GaAl4P5 in I-4m2 | PET-OMAD-S (machine-learned potential) | elastic stiffness c44: 56.31 GPa | Poisson's ratio (Voigt–Reuss–Hill average): 0.276 | estimated Vickers hardness (empirical correlation): 6.518 GPa | polycrystalline longitudinal sound velocity: 7.178 km s⁻¹ | vt (polycrystal): 3.993 km s⁻¹ | elastic Debye temperature θD: 484.6 K
chalcopyrite MgGeAs2 | PET-OMAD-S (machine-learned potential) | elastic stiffness c44: 32.48 GPa | highest zone-center phonon frequency of the computed cell: 286.3 cm^-1 | Poisson's ratio (Voigt–Reuss–Hill average): 0.305 | polycrystalline longitudinal sound velocity: 4.593 km s⁻¹ | vt (polycrystal): 2.431 km s⁻¹ | elastic Debye temperature θD: 278.0 K
cubic SrCaAl4O8 in F-43m | PBEsol | elastic stiffness c44: 73.27 GPa | Poisson's ratio (Voigt–Reuss–Hill average): 0.385 | polycrystalline longitudinal sound velocity: 7.520 km s⁻¹ | vt (polycrystal): 3.252 km s⁻¹ | elastic Debye temperature θD: 489.1 K
tetragonal Cu4SnTe4 in I-42m | PET-OMAD-S (machine-learned potential) | elastic stiffness c44: 13.50 GPa | Poisson's ratio (Voigt–Reuss–Hill average): 0.390 | polycrystalline longitudinal sound velocity: 3.199 km s⁻¹ | vt (polycrystal): 1.358 km s⁻¹ | elastic Debye temperature θD: 158.3 K